DFT results

Crystal	Case	Method	Result
prereaction complex for gas-phase formation of TaCl3F2 and HCl from TaCl4F and HF by protonolysis	spin-zero state	ωB97X-D3(BJ)	Ta-Cl distance (bond that the reaction breaks) 2.36 Å; Ta-Cl Mayer bond order (bond that the reaction breaks) 0.99; H-F distance (bond that the reaction breaks) 0.95 Å; H-F Mayer bond order (bond that the reaction breaks) 0.89; Ta-F distance (bond that the reaction forms) 2.41 Å; Ta-F Mayer bond order (bond that the reaction forms) 0.23
gas-phase ligand-exchange reaction TaH2Cl3 + BH3 → TaH3Cl2 + BH2Cl	-	ωB97X-D3(BJ)	Ta-Cl distance (reacting bond in the first reactant) 2.28 Å; Ta-Cl Mayer bond order (reacting bond in the first reactant) 1.21; Hirshfeld charge on the Ta in the first reactant 0.57 e; B-H distance (reacting bond in the second reactant) 1.20 Å; B-H Mayer bond order (reacting bond in the second reactant) 0.98; Hirshfeld charge on the B in the second reactant 0.18 e
prereaction complex for gas-phase formation of Ta(OH)2Cl3 and HCl from Ta(OH)Cl4 and H2O by protonolysis	spin-zero state	ωB97X-D3(BJ)	Ta-Cl distance (bond that the reaction breaks) 2.34 Å; Ta-Cl Mayer bond order (bond that the reaction breaks) 1.05; H-O distance (bond that the reaction breaks) 0.97 Å; H-O Mayer bond order (bond that the reaction breaks) 0.94; Ta-O distance (bond that the reaction forms) 2.29 Å; Ta-O Mayer bond order (bond that the reaction forms) 0.40